Computed values

Task: estimate the HSE06 on r2SCAN geometries result for an O atom (bonded to 2 In, 1 Ga and 1 Zn; 2.82 Å from the defect) at interstitial H (charge -1; as a hydroxyl; nearest metals Ga at 2.3 Å, In at 2.8 Å, In at 2.9 Å, In at 3.2 Å and In at 3.3 Å) in amorphous InGaZnO4 (remark: such values missed their lab check; a learned potential made the glass; it may ionize in a larger cell; metals trap two of the electrons, and in HSE06 such forms are almost never as stable as charge +1).
Answer: quadrupole coupling C_Q of ¹⁷O 2.48 MHz

Q: What does r2SCAN meta-GGA give for an O atom (bonded to 2 Ga and 1 Zn; 2.48 Å from the defect) at an O vacancy (charge +2; the missing O was bonded to 2 In and 1 Ga; nearest metals In at 2.3 Å, In at 2.3 Å, Ga at 2.4 Å, Zn at 2.6 Å and Zn at 3.4 Å) in amorphous mixed oxide of indium, gallium and zinc in the atomic proportions 4:2:3 (remark: such values missed their lab check; a learned potential made the glass)?
A: The quadrupole coupling C_Q of ¹⁷O is 4.11 MHz and the field-gradient asymmetry η is 0.46.